Simulation summary

r²SCAN-D4//ωB97X-D3(BJ) predicts that the IrI + O⁺ + 2e⁻ channel in the electron ionization of gas-phase IrOI (remark: not checked against measurements; a ground state's spin is unsure) has a thermochemical threshold at 0 K of 18.96 eV.
B2GP-PLYP-D3(BJ)//ωB97X-D3(BJ) predicts that the dissociative attachment of a free electron to CClI<sub>2</sub> (gas phase, products CI<sub>2</sub>⁻ and Cl) (remark: not checked against measurements) has a thermochemical threshold at 0 K of 0.91 eV.
ωB97M-V//ωB97X-D3(BJ) predicts that the gas-phase dissociative electron attachment e⁻ + RhCp(CO)(CNMe) → Rh(CO)(CNMe) + Cp⁻ (CNMe: methyl isocyanide) (remark: not checked against measurements) has a thermochemical threshold at 0 K of 1.60 eV.
PBE0-D3(BJ)//ωB97X-D3(BJ) predicts that the gas-phase dissociative ionization e⁻ + Hf(NMe2)2(OEt) → Hf(NMe2)2 + OEt⁺ (rearranged) + 2 e⁻ (remark: not checked against measurements) has a thermochemical threshold at 0 K of 11.29 eV.
PBE0-D3(BJ)//ωB97X-D3(BJ) gives the gas-phase dissociative ionization e⁻ + Pt(MeCp)Me2 → PtMe2⁺ + MeCp + 2 e⁻ (remark: not checked against measurements) a thermochemical threshold at 0 K of 10.59 eV.
PBE0-D3(BJ)//ωB97X-D3(BJ) gives the gas-phase dissociative ionization e⁻ + P(OEt)3 → P(OEt)2⁺ + OEt + 2 e⁻ (remark: not checked against measurements; a structure keeps a stray imaginary mode) a thermochemical threshold at 0 K of 10.02 eV.
PBE0-D3(BJ)//ωB97X-D3(BJ) gives the reaction TaOI(g) + e⁻ → TaI(g) + O⁻(g) (remark: not checked against measurements; a ground state's spin is unsure) a thermochemical threshold at 0 K of 6.75 eV.
B2GP-PLYP-D3(BJ)//ωB97X-D3(BJ) gives the SiH<sub>3</sub>⁺ + SiCl<sub>2</sub> + 2e⁻ fragmentation channel of gas-phase Si(SiH<sub>3</sub>)Cl<sub>2</sub> under electron impact (remark: not checked against measurements) a thermochemical threshold at 0 K of 9.60 eV.
ωB97M-V//ωB97X-D3(BJ) predicts that the gas-phase dissociative ionization e⁻ + SeCl(NMe2) → Se(NMe2)⁺ + Cl + 2 e⁻ (remark: not checked against measurements) has a thermochemical threshold at 0 K of 10.31 eV.
B2GP-PLYP-D3(BJ)//ωB97X-D3(BJ) gives the gas-phase ion-pair formation e⁻ + SnCl2(SMe2) → SnCl(SMe2)⁺ + Cl⁻ + e⁻ (remark: not checked against measurements) a thermochemical threshold at 0 K of 6.64 eV.
B2GP-PLYP-D3(BJ)//ωB97X-D3(BJ) predicts that the CoCl + Br⁺ + 2e⁻ channel in the electron ionization of gas-phase CoClBr (remark: not checked against measurements; spin-contaminated; an electronic state is unsure) has a thermochemical threshold at 0 K of 15.70 eV.
ωB97M-V//ωB97X-D3(BJ) gives the gas-phase dissociative electron attachment e⁻ + InH2(SMe) → InH2 + SMe⁻ (remark: not checked against measurements) a thermochemical threshold at 0 K of 1.31 eV.
CCSD(T)//ωB97X-D3(BJ) predicts that the gas-phase dissociative ionization e⁻ + ScCl2(NHMe) → ScCl(NHMe) + Cl⁺ + 2 e⁻ (remark: not checked against measurements) has a thermochemical threshold at 0 K of 18.34 eV.
B2GP-PLYP-D3(BJ)//ωB97X-D3(BJ) predicts that the gas-phase ion-pair formation e⁻ + PdH(acac) → PdH⁺ + acac⁻ + e⁻ (acac: acetylacetonato) (remark: not checked against measurements) has a thermochemical threshold at 0 K of 8.51 eV.
r²SCAN-D4//ωB97X-D3(BJ) predicts that dissociative electron capture by IrCl(PF3)2 in the gas phase giving IrCl(PF3) + PF3⁻ (remark: not checked against measurements; includes a large, rough spin-orbit shift) has a thermochemical threshold at 0 K of 3.03 eV.
CCSD(T)//ωB97X-D3(BJ) predicts that the gas-phase ion-pair formation e⁻ + AlMe2(SMe) → AlMe(SMe)⁺ + CH3⁻ + e⁻ (remark: not checked against measurements) has a thermochemical threshold at 0 K of 9.97 eV.